Computed values

At the ωB97M-V/SMD//B3LYP-D4 with no outer waters level, the aqueous species In(C2H3N3)2(OH)(H2O)3²⁺ (octahedral, singlet, ligand bound by 2 ring N, protonated at ring N ×2; ligand, in any protonation state: 1,2,4-triazole) shows an In–N(ring) WBI of 0.37, an In-OH bond order (Wiberg) of 0.59 and a WBI for the In–O_water bond of 0.27.